First-principles data

According to DFT-HSE06, MgRhF6 (R-3) has a calculated least direct gap of 2.32 eV.

At the DFT-r2SCAN level, CsCuCdO2 (P2/c) shows a calculated least direct gap of 2.08 eV.

At the DFT-HSE06 level, LiMgPaS4 (Imma) shows a calculated least direct gap of 2.99 eV, a calculated band gap with spin-orbit coupling of 2.79 eV and a calculated least direct gap with spin-orbit coupling of 2.79 eV.

According to DFT-HSE06, Ce(TeO3)2 (P21/c) has a calculated least direct gap of 2.74 eV, a calculated band gap with spin-orbit coupling of 2.61 eV and a calculated least direct gap with spin-orbit coupling of 2.61 eV.

At the DFT-HSE06 level, AcBeH5 (R-3c) shows a calculated least direct gap of 3.72 eV, a calculated band gap with spin-orbit coupling of 3.03 eV and a calculated least direct gap with spin-orbit coupling of 3.72 eV.

At the DFT-HSE06 level, PuMgSbI (R-3m) shows a calculated least direct gap of 0.56 eV.

According to DFT-HSE06, V3O7(OH) (P21/m) has a calculated least direct gap of 3.56 eV and a calculated band gap with spin-orbit coupling of 3.38 eV.

According to DFT-HSE06, Ac2In(SH)S4 (Cmc21) has a calculated least direct gap of 2.35 eV, a calculated band gap with spin-orbit coupling of 2.35 eV and a calculated least direct gap with spin-orbit coupling of 2.35 eV.

According to DFT-HSE06, Cd2AuGaTe4 (I-42m) has a calculated least direct gap of 0.88 eV, a calculated band gap with spin-orbit coupling of 0.65 eV and a calculated least direct gap with spin-orbit coupling of 0.65 eV.

At the DFT-HSE06 level, Ba3V2O7 (I4/mmm) shows a calculated least direct gap of 2.26 eV.

According to DFT-HSE06, Li3CeBi2Se6 (C2/m) has a calculated least direct gap of 2.50 eV.

At the DFT-HSE06 level, La2Hf2O5Se2 (I4/mmm) shows a calculated least direct gap of 2.77 eV, a calculated band gap with spin-orbit coupling of 2.60 eV and a calculated least direct gap with spin-orbit coupling of 2.60 eV.

At the DFT-HSE06 level, MgNi2O4 (Cm) shows a calculated least direct gap of 1.78 eV.

According to DFT-HSE06, TlAgMoO4 (P21/m) has a calculated least direct gap of 3.59 eV, a calculated band gap with spin-orbit coupling of 3.51 eV and a calculated least direct gap with spin-orbit coupling of 3.51 eV.

According to DFT-HSE06, UTa2OS6Cl6 (P-1) has a calculated least direct gap of 2.89 eV.

According to DFT-HSE06, NaTlRuBr6 (C2) has a calculated least direct gap of 1.26 eV.

At the DFT-HSE06 level, MgMnSi4O10 (P4/ncc) shows a calculated least direct gap of 4.41 eV.

According to DFT-HSE06, Cs2PbF6 (P-3m1) has a calculated least direct gap of 5.80 eV, a calculated band gap with spin-orbit coupling of 5.77 eV and a calculated least direct gap with spin-orbit coupling of 5.77 eV.

At the DFT-HSE06 level, Cu2MgSn3S8 (R-3m) shows a calculated least direct gap of 1.48 eV, a calculated band gap with spin-orbit coupling of 1.40 eV and a calculated least direct gap with spin-orbit coupling of 1.48 eV. Experiment gives Cu2MgSn3S8 (cubic, Fd-3m) a band gap of 1.65 eV (powder).

At the DFT-HSE06 level, Cu2HgSnTe3S (Cm) shows a calculated least direct gap of 0.43 eV, a calculated band gap with spin-orbit coupling of 0.23 eV and a calculated least direct gap with spin-orbit coupling of 0.30 eV.

At the DFT-HSE06 level, K2USnTe4 (P2/m) shows a calculated least direct gap of 1.23 eV.

At the DFT-HSE06 level, Rb3La2PuO6 (C2/m) shows a calculated least direct gap of 2.38 eV.

At the DFT-HSE06 level, alpha-quartz-type boron arsenate shows a calculated least direct gap of 6.67 eV and a calculated band gap with spin-orbit coupling of 6.57 eV.

According to DFT-HSE06, C7H5BrN2S (P-1) has a calculated least direct gap of 4.60 eV and a calculated band gap with spin-orbit coupling of 4.55 eV.